| compound | symmetry | case | method | result | experiment |
|---|---|---|---|---|---|
| cubic barium hexaboride | Pm3̄m | (311)-oriented surface, 3.8 Å film | r²SCAN | work function 3.20 eV | BaB6 (Pm-3m): work function 3.45 eV (Richardson constant 16 A/cm2K2) |
| S4 Sn1 Zr1 | - | neutral antisite Sn on the Zr sublattice in a sheet, 36-atom cell, from the pure elements | HSE06 | defect formation energy 4.18 eV | - |